Formula; Symmetry; System; Method; Remark; E_em^vert (h⁺ capture, initial q = 0) [eV]; Vertical photoionization energy for hole emission from charge state +1 [eV]
monoclinic HfO2; P21/c; Tc on Hf's site, net spin 2 μB at charge +1 and 3 μB at charge 0; HSE; "the host also self-traps holes; such energies were too low in their lab check"; 0.60; 3.50